First-principles data

AFQMC on cohesion (with the RPA's size correction) predicts that silver magnesium indium telluride (AgMg2InTe4) (space group I-42m) has an E_coh (AFQMC) of 2.97 eV atom⁻¹ and a relative correlation contribution to the cohesive energy of 40.1 %.
AFQMC on cohesion (with the RPA's size correction) predicts that Rb2SiS3 (space group C2/m) has an E_coh (AFQMC) of 3.90 eV atom⁻¹ and a relative correlation contribution to the cohesive energy of 35 %.